We ran r2SCAN meta-GGA on an aluminum atom occupying a zinc lattice site complexed with a nitrogen atom occupying a selenium lattice site in zinc-blende ZnSe (charge state 0) (remark: such values missed their lab check, which had only other elements) and found that its initial-state Zn 2p binding-energy shift from the perfect crystal (mean over 3 atoms 2.5 Å from the defect's centre) is -0.23 eV, its initial-state Se 3d binding-energy shift from the perfect crystal (mean over 3 atoms 3.0 Å from the defect's centre) is 0.25 eV, its initial-state Se 3d binding-energy shift from the perfect crystal (mean over 6 atoms 4.1 Å from the defect's centre) is -0.08 eV, its initial-state Se 3d binding-energy shift from the perfect crystal (mean over 2 atoms 4.8 Å from the defect's centre) is -0.11 eV and its initial-state Zn 2p binding-energy shift from the perfect crystal (mean over 2 atoms 5.1 Å from the defect's centre) is 0.14 eV.

When zinc on the aluminum site near the interface of a-Al2O3 on a-InGa3Zn2O8 (site in the amorphous Al2O3 film, 5.2 Å off interface 1, CN = 6 (O)) is calculated with HSE06 hybrid DFT (remark: one site in one model; shallow levels aren't counted), the stable charge with the Fermi level at the VBM of amorphous InGa3Zn2O8 is 0.00 e and the stable charge with the Fermi level at the CBM of amorphous InGa3Zn2O8 is -1 e.

When a Ti atom (bonded to 4 I, and to 3 Si and 4 Ni of the surface) of intact adsorbed TiI4 on bare NiSi(010), in the setting Pnma, whose b is the shortest axis (coverage 0.89 per nm²) is calculated with PBEsol ΔSCF on r2SCAN+rVV10 geometries (remark: its lab check passed, but had no case like this; the thin slab distorts; the surface is metastable, as it has a lower form; partly dissociated, with a bond stretched by over 18%; its calibration, in a metal, may not carry over; at best metastable, as a reacted form is lower; less sure for a transition metal in a compound), the core-level Ti 2p3/2 binding energy (from the Fermi level, calibrated to one measured line) is 454.45 eV.

We ran LAK with a full core hole on r2SCAN geometries on an O atom (neighbours Ga at 1.85 Å (which has 4 O), Zn at 1.99 Å (4 O), In at 2.10 Å (5 O); 2.66 Å from the defect) at an O vacancy (charge 0; the missing O was bonded to 1 In, 1 Ga and 2 Zn; nearest metals Ga at 1.5 Å, Zn at 1.5 Å, Zn at 2.3 Å, In at 2.7 Å and Ga at 3.4 Å) in amorphous oxide with a metal composition of In:Ga:Zn = 1:3:2 (broadened by 1 eV, energy scale aligned to the experimental peak of ZnO) (remark: not checked against measurements; a learned potential made the glass) and found that its peak cross-section of the O K-edge absorption (1st of 3 peaks) is 1.10 Mb, its peak cross-section of the O K-edge absorption (2nd of 3 peaks) is 0.81 Mb and its peak cross-section of the O K-edge absorption (3rd of 3 peaks) is 0.75 Mb.

We ran ωB97M-V/SMD//B3LYP-D4 on aqueous-phase scission of the germanium–silicon bond in Ge(SiH3)(OH)F-SiH3 (a molecular model for SiGe) by the HF2⁻ ion (associative attack at 1 molar etchant, with 3 more water molecules included explicitly) (remark: this method missed its lab check) and found that its Gibbs energy of the reactant complex relative to the separated reactants (25 °C) is 17.9 kJ/mol, its Gibbs energy of the first intermediate relative to the separated reactants (adduct, 25 °C) is 12.6 kJ/mol, its Gibbs energy of the second transition state relative to the separated reactants (Ge-Si breaks, 25 °C) is 134.1 kJ/mol, its Gibbs energy of the second intermediate relative to the separated reactants (with the bond broken and a new group on the center, 25 °C) is 127.1 kJ/mol, its Gibbs energy of the third transition state relative to the separated reactants (2 H transfers, 25 °C) is 143.4 kJ/mol and its Gibbs energy of the product complex relative to the separated reactants (25 °C) is -35.7 kJ/mol.

We ran HSE06 hybrid DFT on an O vacancy (charge +1; the missing O was bonded to 3 In and 1 Zn; nearest metals In at 2.2 Å, In at 2.2 Å, Zn at 2.7 Å, In at 2.8 Å and Zn at 3.7 Å) in amorphous oxide with a metal composition of In:Ga:Zn = 10:1:1 (remark: not checked against measurements; a learned potential made the glass) and found that its energy relative to the mean of the two neighbouring charge states (positive if this form is never stable) is 1.34 eV.

We ran r2SCAN on HSE06 geometries on Ga on P's site in zinc-blende GaP [F-43m] (charge 0, spin 1, about C3v symmetry, nucleus: P with 4 Ga at 2.33 to 2.36 Å, 4.0 Å from the atom with the most spin, mean of 3 alike) (remark: the ground state is unsure) and found that its net spin on the atom (in its Voronoi cell) is 0.022 electrons.

We ran HSE06 hybrid DFT on a bismuth atom occupying a gallium lattice site in monoclinic gallium oxide (at the Ga site with 6 O neighbors (average distance 2.00 Å), spin moment 1 μB in the +1 charge state and 0 μB in the 0 charge state) (remark: such energies were too low in their lab check) and found that its vertical emission energy if radiative (electron capture at charge +1) is 1.11 eV and its vertical photoionization energy (electron release from charge 0) is 3.07 eV.

We ran HSE06-D3(BJ)//r2SCAN+rVV10 on the etch step (*O)Si(OH)3 + H2O(g) + H2O(g) → *OH + H2O(g) + Si(OH)4(g) (H2O breaking the last Si-O back bond, with a second H2O as the proton's relay; once the site has reacted with 2 H2O) on NH2/OH/NH-terminated a-Si2N2O (1.7, 3.4 and 3.4 groups/nm², respectively) (scission of the 1.68 Å bond at the Si with starting Si-O bonds of 1.62, 1.63, 1.63 and 1.68 Å, in-plane cell area 1.18 nm²) (remark: not checked against measurements; one patch of a glass that a learned potential made; one site of one small amorphous model; the surface is metastable, as it has a lower form) and found that its co-adsorption energy of both molecules before reaction (negative if bound) is -1.43 eV.

When an intermediate in the gas-phase ligand metathesis ReF6 + AlCl3 → ReClF5 + AlCl2F (2S+1 = 2, both reacting bonds (old and new) present) is calculated with ωB97X-D3(BJ), the Re-F distance (bond that the reaction breaks) is 2.12 Å, the Re-F Mayer bond order (bond that the reaction breaks) is 0.40, the Al-Cl distance (bond that the reaction breaks) is 2.23 Å, the Al-Cl Mayer bond order (bond that the reaction breaks) is 0.72, the Re-Cl distance (bond that the reaction forms) is 2.52 Å and the Re-Cl Mayer bond order (bond that the reaction forms) is 0.61.

When the band of the symmetric Mo-Si stretch of SiH bonded to three Mo (2 modes per cell) at the reacting site after the step Si2H6 → SiH3* + SiH3* on bare molybdenum (110) substrate (simulation cell of 1.1 nm²) is calculated with r2SCAN+rVV10 (remark: the product may have lower forms), the mean length of the stretching bonds is 2.523 Å and the Cartesian force constant between the bond's two atoms (along the bond) is 5.6 eV/Å².

When the aqueous cleavage of the Zr-N bond of ZrF3-NH2 (a cluster model of the oxidised surface of a nitride of Zr) by HF2⁻ (3 further explicit waters, etchant at 1 mol/L, a path on which the metal first binds the new group) is calculated with DLPNO-CCSD(T)/CBS//B3LYP-D4 plus ωB97M-V/SMD solvation (remark: this method missed its lab check; the metal has fewer neighbors than in many solids, so may react far more easily than its film; the metal may hold too few waters; ωB97M-V's barriers on metals are below measured ones), the Gibbs energy barrier at 25 °C (largest rise from the reactants or any minimum reached first) is 48.6 kJ/mol and the log10 of the Eyring rate per bond in s⁻¹ (25 °C, 1 mol/L of etchant) is 4.3.

When Ag segregated at the Σ5 (210)[001] symmetric tilt grain boundary in bcc W (most favorable segregation site, 1 solute per 0.90 nm²) is calculated with r2SCAN meta-GGA, the shortest Ag-W distance from the solute is 2.90 Å, the Bader charge of the Ag solute is -0.39 e and the Voronoi volume of the Ag solute is 19.4 Å³.

We ran r2SCAN meta-GGA on a fluorine divacancy in fluorite calcium fluoride (charge state 0) (remark: such values missed their lab check, which had only other elements) and found that its initial-state Ca 2p binding-energy shift from the perfect crystal (mean over 2 atoms 2.0 Å from the defect's centre) is -0.29 eV, its initial-state F 1s binding-energy shift from the perfect crystal (mean over 7 atoms 3.0 Å from the defect's centre) is 0.03 eV, its initial-state F 1s binding-energy shift from the perfect crystal (one atom 3.1 Å from the defect's centre) is 0.02 eV, its initial-state Ca 2p binding-energy shift from the perfect crystal (mean over 4 atoms 3.3 Å from the defect's centre) is 0.03 eV, its initial-state F 1s binding-energy shift from the perfect crystal (mean over 2 atoms 4.0 Å from the defect's centre) is 0.11 eV and its initial-state F 1s binding-energy shift from the perfect crystal (mean over 4 atoms 4.1 Å from the defect's centre) is 0.05 eV.

When the GeH2(OH)-GeH3 germanium cluster model with its Ge-Ge bond oxidized by peroxyacetic acid and HF in aqueous solution (3 extra waters included explicitly, relative to the preassociated etchant at 1 M, multistep oxidation path) is calculated with r2SCAN-D4/SMD//B3LYP-D4 (remark: this method missed its lab check; the change with temperature is unreliable; ωB97M-V's barriers for Ge and SiGe are far above those from measured etch rates), the log10 of the Eyring rate per bond in s⁻¹ (80 °C, 1 mol/L of preassociated etchant) is 1.8.

When Ru on Si's site in 4H-SiC [P63mc] (4H polytype, charge +1, spin 1/2, on the hexagonal site of Si, about C1 symmetry, nucleus: Si with 4 C at 1.88 to 1.91 Å, 3.1 Å from the atom with the most spin) is calculated with HSE06 hybrid DFT (remark: sensitive to the k-mesh; the isotropic part lacks core polarization), the principal ²⁹Si hyperfine value (smallest in size) is -24.0 MHz, the principal ²⁹Si hyperfine value (middle in size) is -24.2 MHz and the principal ²⁹Si hyperfine value (largest in size) is -36.7 MHz.

We ran PBEsol on rescaled r2SCAN geometries on a freestanding 0.23-nm-thick (0001)-oriented thin film of hexagonal Ti (titanium) [P63/mmc] (1-atomic-layer slab, [1-100] transport direction, 300 K) (remark: not checked against measurements) and found that its ballistic conductance per width is 5.56 G₀/nm, its ballistic conductance per cross-sectional area is 1.88 ×10¹⁵ S/m², its ratio to the bulk's ballistic conductance per area is 2.98, its ratio to the bulk's conductivity (at the same constant relaxation time) is 4.07 and its share of the ballistic conductance in the majority spin channel is 76 %.

We ran r2SCAN meta-GGA on an O atom (bonded to 1 In and 2 Ga; 2.50 Å from the defect) at interstitial H (charge -1; as H on metal; nearest metals In at 1.8 Å, Ga at 2.3 Å, Ga at 2.5 Å, In at 3.0 Å and In at 3.1 Å) in a-InGaO (In:Ga = 1:2) (remark: such values missed their lab check; a learned potential made the glass; usually not the lowest form at this charge) and found that its quadrupole coupling C_Q of ¹⁷O is 6.91 MHz and its field-gradient asymmetry η is 0.20.

When gaseous RhO (name: rhodium monoxide) is calculated with PBE0-D3(BJ)//ωB97X-D3(BJ), the adiabatic electron affinity is 1.31 eV.

When the reaction AsHC(CH3)3* → AsH2* + CH2C(CH3)2(g) (β-hydride elimination; the group's β H atom goes to the As atom that bore the alkyl) at the two atoms of one dimer (Si-AsHC(CH3)3 and Si-H) on otherwise H-passivated Si(001)-2×1 surface (surface supercell of 2.36 nm²) is calculated with transition-state theory on r2SCAN+rVV10 (remark: not checked against measurements; a lower path may exist; a spin crossing wasn't calculated; a structure isn't fully relaxed; the saddle may be that of another motion), the log10 of the rate constant of crossing the barrier in s⁻¹ (400 °C) is 2.8, the log10 of the rate constant of crossing the barrier in s⁻¹ (600 °C) is 6.4, the log10 of the rate constant of crossing the barrier in s⁻¹ (800 °C) is 8.6 and the log10 of the rate constant of crossing the barrier in s⁻¹ (1000 °C) is 10.2.

When a Si vacancy near the interface of SiO2 on Si(001) (model 3) (7.6 Å into the Si from interface 1, at a site bonded to 4 Si) is calculated with HSE06 hybrid DFT (remark: one site in one model), the net spin moment (charge state +2) is 0.00 μB and the shortest distance across the vacancy, Si-Si (charge state +2) is 3.12 Å.

We ran LAK ΔSCF on r2SCAN geometries on an In atom (with a share of the trapped electrons; neighbours O at 2.16, 2.18, 2.18 and 2.21 Å; nearest metal In at 2.83 Å; 2.98 Å from the defect) at interstitial H (charge -1; as a hydroxyl; nearest metals In at 2.8 Å, In at 2.9 Å, Ga at 2.9 Å, In at 3.0 Å and In at 3.1 Å) in amorphous In-Ga oxide (In:Ga = 2:1) (remark: not checked against measurements; a learned potential made the glass; metals trap two of the electrons, and in HSE06 such forms are almost never as stable as charge +1; includes a lasting rearrangement of the glass; without the cell's charged background, about 0.2 eV higher per unit of positive charge) and found that its core-level In 3d binding-energy shift (relative to its element's mean in the defect-free film) is -0.19 eV.

We ran HSE06 on r2SCAN+rVV10 geometries on Al0.75Sc0.25N in the layered hexagonal phase constrained flat, with anion-site O at 6.25% and compensating cation vacancies at 2.08% of cation sites (in-plane lattice fixed to that of wurtzite (0001) at +1% biaxial strain, one Al35Sc12N45O3 special quasirandom structure) (remark: this method missed its lab check) and found that its calculated band gap (counting any defect levels) is 3.1 eV.

When an In atom (bonded to 6 O; 3.90 Å from the defect) at an O vacancy holding one H (charge +1; as H on metal; the missing O was bonded to 2 In and 2 Ga; nearest metals In at 2.1 Å, Ga at 2.2 Å, Ga at 2.4 Å, In at 2.5 Å and Zn at 2.9 Å) in amorphous oxide with a metal composition of In:Ga:Zn = 2:3:1 is calculated with LAK on r2SCAN geometries (remark: such values missed their lab check, which had only other elements; a learned potential made the glass), the quadrupole coupling C_Q of ¹¹⁵In is -264 MHz.